* Ge dangling bond (backed by two Si and one Ge) with added F near the interface of SiO2 on relaxed Si0.25Ge0.75(001), in the Si0.25Ge0.75, 1.4 Å away from interface 1: HISS (remark: one site in one model; shallow levels aren't counted; a lower structure may be missing) charge state stable throughout the band gap of Si0.25Ge0.75 0.00 e